With r2SCAN+rVV10, we obtain for a surface O atom (bonded to H and Si, and to Ta of the adsorbate; donating an H bond to O; 0.2 Å above the adsorbate-free surface's top heavy atom) beside intact adsorbed TaCl5 on (0001) surface of α-quartz (SiO2) with 9.7 geminal silanol groups per nm² (surface coverage 0.70 nm⁻²) a r(O-H) of 0.99 Å, a r(O-Si) of 1.68 Å, an O(surface)-Ta(adsorbate) bond distance of 2.28 Å and a length of the hydrogen bond donated to oxygen, measured between H and the acceptor of 1.84 Å.